ordered Ba1.5Sr0.5SnO4 in Cm by DFT-PBEsol → mixing enthalpy with respect to Cmce Sr2SnO4 and Cmce Ba2SnO4 8.836 meV atom⁻¹